DFT results

rock salt PrN in Fm-3m | PET-OMat corrected by r2SCAN, by classical dynamics at 300 K | linear thermal expansion at 300 K in dynamics under a potential corrected by DFT: 10.3 10⁻⁶/K